{"formula": "AuAsO3", "sg": "C2/m", "xc": "DFT (r2SCAN)", "L* value": 48, "color coordinate a*": 0.00, "CIELAB yellow-blue coordinate b*": -4, "C*_ab": 4}
{"formula": "Pt3Sr2Ge5", "sg": "Ibam", "xc": "DFT (r2SCAN)", "L* value": 77, "color coordinate a*": 1, "CIELAB yellow-blue coordinate b*": 5, "C*_ab": 5}
{"formula": "Y3PdCu2Al3", "sg": "P-62m", "xc": "DFT (r2SCAN)", "L* value": 75, "color coordinate a*": 0.00, "CIELAB yellow-blue coordinate b*": 1, "C*_ab": 1}
{"formula": "In4Mg", "sg": "P4/mmm", "xc": "DFT (r2SCAN)", "L* value": 96, "color coordinate a*": 0.00, "CIELAB yellow-blue coordinate b*": 0.00, "C*_ab": 0.00}
{"formula": "InAuBa2", "sg": "P4/mmm", "xc": "DFT (r2SCAN)", "L* value": 78, "color coordinate a*": -2, "CIELAB yellow-blue coordinate b*": 3, "C*_ab": 4}
{"formula": "NiCeP", "sg": "P63/mmc", "xc": "DFT (r2SCAN)", "L* value": 74, "color coordinate a*": -3, "CIELAB yellow-blue coordinate b*": 6, "C*_ab": 6}
{"formula": "NiSr2Ge3", "sg": "Fmmm", "xc": "DFT (r2SCAN)", "L* value": 70, "color coordinate a*": 0.00, "CIELAB yellow-blue coordinate b*": 0.00, "C*_ab": 0.00}
{"formula": "SnPdCu2S4", "sg": "I-42m", "xc": "DFT (r2SCAN)", "L* value": 53, "color coordinate a*": 10, "CIELAB yellow-blue coordinate b*": 1, "C*_ab": 10}
{"formula": "PtCoSc2C", "sg": "P4/mmm", "xc": "DFT (r2SCAN)", "L* value": 76, "color coordinate a*": -1, "CIELAB yellow-blue coordinate b*": 7, "C*_ab": 7}
{"formula": "CuPd2W", "sg": "R3m", "xc": "DFT (r2SCAN)", "L* value": 81, "color coordinate a*": 0.00, "CIELAB yellow-blue coordinate b*": 0.00, "C*_ab": 0.00}
{"formula": "Ru4Hf3Y", "sg": "R-3m", "xc": "DFT (r2SCAN)", "L* value": 75, "color coordinate a*": 3, "CIELAB yellow-blue coordinate b*": 6, "C*_ab": 6}
{"formula": "Sn3Pt4PdBa2", "sg": "P-4m2", "xc": "DFT (r2SCAN)", "L* value": 79, "color coordinate a*": -5, "CIELAB yellow-blue coordinate b*": 12, "C*_ab": 13}
{"formula": "Hf2ZrRu5B2", "sg": "P4/mbm", "xc": "DFT (r2SCAN)", "L* value": 77, "color coordinate a*": 0.00, "CIELAB yellow-blue coordinate b*": -4, "C*_ab": 4}
{"formula": "Pd5MnP", "sg": "P4/mmm", "xc": "DFT (r2SCAN)", "L* value": 81, "color coordinate a*": -2, "CIELAB yellow-blue coordinate b*": 4, "C*_ab": 4}
{"formula": "Sr2Cu2Zn3", "sg": "C2/m", "xc": "DFT (r2SCAN)", "L* value": 80, "color coordinate a*": 4, "CIELAB yellow-blue coordinate b*": 4, "C*_ab": 6}
{"formula": "LaScTaIr2", "sg": "I-4m2", "xc": "DFT (r2SCAN)", "L* value": 76, "color coordinate a*": 3, "CIELAB yellow-blue coordinate b*": 7, "C*_ab": 8}
{"formula": "ZnZr4Si", "sg": "P4/mcc", "xc": "DFT (r2SCAN)", "L* value": 79, "color coordinate a*": 1, "CIELAB yellow-blue coordinate b*": 5, "C*_ab": 5}
{"formula": "Sc4MgPtCu2", "sg": "R-3m", "xc": "DFT (r2SCAN)", "L* value": 76, "color coordinate a*": -3, "CIELAB yellow-blue coordinate b*": 10, "C*_ab": 10}
{"formula": "PdAg2Rb3Br9", "sg": "P-3m1", "xc": "r2SCAN+rVV10", "L* value": 58, "color coordinate a*": 8, "CIELAB yellow-blue coordinate b*": 37, "C*_ab": 38}
{"formula": "Zn8Pt4Y", "sg": "I4/mmm", "xc": "DFT (r2SCAN)", "L* value": 83, "color coordinate a*": 0.00, "CIELAB yellow-blue coordinate b*": 16, "C*_ab": 16}
{"formula": "Al5La10Br4", "sg": "I4/mcm", "xc": "r2SCAN+rVV10", "L* value": 78, "color coordinate a*": -1, "CIELAB yellow-blue coordinate b*": 2, "C*_ab": 2}
{"formula": "Zr4RhIr", "sg": "I422", "xc": "DFT (r2SCAN)", "L* value": 80, "color coordinate a*": -4, "CIELAB yellow-blue coordinate b*": 5, "C*_ab": 6}
{"formula": "Ca2Zn3GaAl4", "sg": "P-4m2", "xc": "DFT (r2SCAN)", "L* value": 81, "color coordinate a*": 1, "CIELAB yellow-blue coordinate b*": -1, "C*_ab": 2}
{"formula": "Ag8Ga3", "sg": "C2/m", "xc": "DFT (r2SCAN)", "L* value": 89, "color coordinate a*": 0.00, "CIELAB yellow-blue coordinate b*": 3, "C*_ab": 3}